{"compound": "InGaZnO4 in the amorphous phase", "system": "O atom (bonded to 1 In, 2 Ga and 1 Zn; 2.80 Å from the defect) at an O vacancy holding one H (charge +1; as H on metal; the missing O was bonded to 2 Ga and 1 Zn; nearest metals Ga at 1.8 Å, Zn at 2.0 Å, Ga at 2.8 Å, In at 2.9 Å and In at 3.4 Å)", "method": "LAK on r²SCAN geometries", "remark": "such values missed their lab check; a learned potential made the glass; includes a lasting rearrangement of the glass", "¹⁷O QCC (C_Q) [MHz]": 2.52}